Computed values

Task: estimate the r²SCAN result for cleavage on the (111) plane of cubic common salt in Fm3̄m (cut between atomic planes 1.62 Å apart, with Na outermost on one side and Cl on the other) (remark: not checked against measurements).
Answer: maximum traction under rigid separation 12.4 GPa and opening displacement at peak traction 1.400 Å